HSE06 hybrid DFT gives the (Ti<sub>Hf</sub>–Zr<sub>Hf</sub>) defect complex in hafnia (Pca2<sub>1</sub>) (charge +1, spin 1/2, about C1 symmetry, nucleus: O with 1 Ti at 1.88 Å, 1 Hf at 2.22 Å and 1 Zr at 2.51 Å, 2.3 Å from the atom with the most spin) (remark: a lower, rearranged state exists; the electron may be partly the host's own) an a<sub>iso</sub>(¹⁷O) of -42.5 MHz, a ¹⁷O dipolar hyperfine coupling T (A∥ = a<sub>iso</sub> + 2T) of -53.9 MHz, a ¹⁷O nuclear quadrupole coupling e²Qq/h of -5.12 MHz, a quadrupole asymmetry parameter of 0.63, a Voronoi spin population of the atom of 0.337 electrons and a spin-up minus spin-down s occupation in the atom's PAW sphere of 0.008 electrons.